Calculated properties

1. Nb (Im-3m), ruthenium replacing niobium at the 71-degree mixed (1/2)⟨111⟩ dislocation, Burgers vector b = 1/2⟨111⟩, ξ = ⟨111⟩, glide on (110), linear defect density of 1 per 8.5 Å: GGA-PBEsol bulk value of the shortest Ru bond length 2.78 Å, Lowdin charge of Ru, bulk 0.14 e